{"formula": "Mg2Ni9Ge8", "sg": "P-31m", "xc": "r2SCAN", "electrical resistivity of a square nanowire 8 nm wide at 300 K (r2SCAN) [μΩ cm]": 20.7}
{"formula": "SrAs", "sg": "P-62m", "xc": "r²SCAN+rVV10", "volume per atom [A^3/atom]": 31}
{"formula": "La2ZnGeC6", "sg": "P-6m2", "xc": "PBEsol", "compression modulus [GPa]": 135}
{"formula": "Cu2ZnSiTe4", "sg": "I-4", "xc": "r2SCAN", "total magnetic moment per atom [μB per atom]": 0.0}
{"formula": "Rb2O2", "sg": "Immm", "xc": "r2SCAN", "volume per atom [A^3/atom]": 22}
{"formula": "TaWReBe(211)", "sg": "F-43m", "xc": "r2SCAN", "E_surf [J/m²]": 2.2}
{"formula": "InSn4Bi4Sb3", "sg": "P3m1", "xc": "r²SCAN+rVV10", "avg. imaginary dielectric constant from band-to-band transitions (800–2500 nm)": 123.3, "spectrally averaged (700–1350 nm) volume-normalised absorption of a small nanosphere in water [μm² per μm³]": 1.3, "spectrally averaged (400–700 nm) volume-normalised absorption of a small nanosphere in water [μm² per μm³]": 5.5}
{"formula": "CdZnGe2As4", "sg": "I-4", "case": "wavelength: 850, thickness: 800, diameter: 10, bias: 2.8, gap: HSE06, bands: hse06", "xc": "a photodiode's simulation (drift-diffusion, with HSE06's gap and carriers and r²SCAN+rVV10's spectrum)", "photodiode 3 dB bandwidth [GHz]": 95.52, "quantum efficiency under 850 nm illumination [%]": 96, "bandwidth-efficiency product (BEP) [GHz]": 91.90, "saturation current density J_sat [A/cm²]": 35510.2}
{"formula": "IrBeB3(120)", "sg": "Pmn21", "xc": "PBEsol", "E_surf [J/m²]": 2.4}
{"formula": "ReRuSi2", "sg": "Fm-3m", "xc": "r2SCAN", "reflectance at a wavelength of 58.4 nm from time-dependent density functional theory [%]": 47.4, "reflectance at a wavelength of 30.4 nm from time-dependent density functional theory [%]": 0.69, "1/α at 58.4 nm (TDDFT) [nm]": 6.7, "1/α at 30.4 nm (TDDFT) [nm]": 31.4}
{"formula": "ZnMn3O7", "sg": "R-3", "xc": "r2SCAN", "compression modulus [GPa]": 118}
{"formula": "MgTaVIr3Sb3", "sg": "Cm", "xc": "r2SCAN", "volume per atom [A^3/atom]": 19}
{"formula": "CuIn5Se8", "sg": "P-42m", "xc": "r²SCAN+rVV10", "theoretical density [g/cc]": 5.48, "energy above the convex hull of competing phases [meV/atom]": 1, "atomisation energy per atom [eV/atom]": 3.42}
{"formula": "CoScTe", "sg": "F-43m", "xc": "PBEsol", "shear modulus [GPa]": 74, "E-modulus [GPa]": 186}
{"formula": "Pd5Au2O8(023)", "sg": "C2/m", "xc": "r2SCAN", "E_surf [J/m²]": 1.1}
{"formula": "Ti4AlSiN2", "sg": "Pmma", "xc": "r2SCAN", "compression modulus [GPa]": 181}
{"formula": "α-Hg2MoO4", "sg": "C2/c", "xc": "r²SCAN+rVV10", "frequency of the lowest Γ-point optical mode [cm-1]": 47, "ω_max(Γ) with LO–TO splitting [cm-1]": 900}
{"formula": "Pb3ZnO4", "sg": "P213", "xc": "HSE06", "volume per atom [A^3/atom]": 22}
{"formula": "NiCu3Be4", "sg": "Im-3m", "xc": "r2SCAN", "compression modulus [GPa]": 164}
{"formula": "CaCu2Al(01-15)", "sg": "R-3m", "xc": "r2SCAN", "E_surf [J/m²]": 1.1}
{"formula": "Nb2C", "sg": "P-3m1", "xc": "PBEsol", "enthalpy of formation [eV/atom]": -0.5, "lab value": "Nb2C (phase not stated): formation enthalpy -45.4 kcal/mol (298 K)"}
{"formula": "Mg8Ni5O14", "sg": "P-1", "xc": "r²SCAN+U", "compression modulus [GPa]": 165}
{"formula": "Y2ZrS5", "sg": "Pnma", "xc": "r²SCAN+rVV10", "compression modulus [GPa]": 93}
{"formula": "β-GaS", "sg": "P63/mmc", "xc": "PBEsol, with HSE06's band energies", "p-type weighted mobility μp(md*/m0)^(3/2) [cm²/(V s)]": 75, "basal-plane μp [cm²/(V s)]": 19}
{"formula": "CdTi2O5", "sg": "Cmcm", "xc": "TASK", "calculated Eg,dir^TASK − Eg,fund^TASK [eV]": 0.33}
{"formula": "KNaLiAs", "sg": "R3m", "case": "temperature: 300", "xc": "HSE06", "lattice part of the thermal conductivity parallel to c at 300 K (Boltzmann transport theory, HSE06 hybrid DFT) [W/m-K]": 0.75}
{"formula": "MgBeMn2Ga4Mo3O16", "sg": "P3m1", "case": "temperature: 300", "xc": "Boltzmann equation in r²SCAN", "remark": "without scattering by spins", "mean phonon thermal conductivity at 300 K calculated with the r2SCAN functional [W/m-K]": 11.5, "worst-direction phonon thermal conductivity kph at 300 K (Boltzmann transport, r2SCAN) [W/m-K]": 8.70, "κL,max/κL,min at 300 K (r2SCAN, BTE)": 1.48}
{"formula": "TiNi3H", "sg": "Pm-3m", "xc": "r2SCAN", "RMS Fermi velocity vF,rms [10⁵ m/s]": 1.45, "plasma frequency for light polarized along a [eV]": 2.71, "plasma frequency for light polarized along b [eV]": 2.71, "ωp (E ∥ c) [eV]": 2.71}
{"formula": "pyrite-type MnTe2", "xc": "HSE06", "calculated minimum direct band gap [eV]": 0.67}
{"formula": "cubic Gd2O3", "xc": "Boltzmann equation in r²SCAN", "wave-like tunneling fraction of the lattice thermal conductivity at 300 K from the Boltzmann transport equation with r2SCAN [%]": 8.00, "r2SCAN Boltzmann-equation mean phonon linewidth relative to frequency at 300 K [%]": 1.50}
{"formula": "Zn9Ga4Te11(31-1)", "sg": "Pm", "xc": "r²SCAN+rVV10", "E_surf [J/m²]": 0.5}
{"formula": "Ba3Au3InO6", "sg": "R-3m", "xc": "r2SCAN", "enthalpy of formation [eV/atom]": -1.7}